An O atom (bonded to 3 Ga and 1 Zn at 1.94 to 2.04 Å) in amorphous Ga-Zn oxide (Ga:Zn = 5:1) (defect-free, quenched sample 8) was studied in LAK on r²SCAN geometries (remark: such values missed their lab check; a learned potential made the glass), where its NQCC C_Q for ¹⁷O equals 1.56 MHz.
An O atom (bonded to 3 In; 1.73 Å from the defect) at interstitial H (charge +1; as a hydroxyl; nearest metals In at 2.6 Å, In at 2.7 Å, In at 3.0 Å, In at 3.1 Å and In at 3.1 Å) in a-InZnO (In:Zn = 2:1) was studied in LAK on r²SCAN geometries (remark: such values missed their lab check; a learned potential made the glass; includes a lasting rearrangement of the glass), where its NQCC C_Q for ¹⁷O equals -2.20 MHz.
Within LAK on r²SCAN geometries, an O atom (neighbours Ga at 1.84 Å (which has 4 O), Ga at 1.86 Å (5 O), Ga at 1.93 Å (4 O); 2.46 Å from the defect) at an O vacancy with two H 3.9 and 4.1 Å away (charge 0; as two H on metals; the missing O was bonded to 3 Ga; the metals nearest to the vacant site are Ga at 2.1 Å, Ga at 2.1 Å, Ga at 2.8 Å, Ga at 2.9 Å and Ga at 2.9 Å) in a-InGaO (In:Ga = 1:5) (remark: such values missed their lab check; a learned potential made the glass; includes a lasting rearrangement of the glass) is found to have a NQCC C_Q for ¹⁷O of 4.65 MHz and an asymmetry parameter η of the electric field gradient tensor of 0.34.
An O atom (bonded to 3 Ga; 2.96 Å from the defect) at an O vacancy holding one H (charge -1; as H on metal; the missing O was bonded to 3 Ga; nearest metals Ga at 1.5 Å, Ga at 1.7 Å, Ga at 2.0 Å, Ga at 3.1 Å and Ga at 3.3 Å) in amorphous Ga2O3 was studied in HSE06 on r²SCAN geometries (remark: such values missed their lab check; a learned potential made the glass; metals trap two of the electrons), where its NQCC C_Q for ¹⁷O equals 4.08 MHz.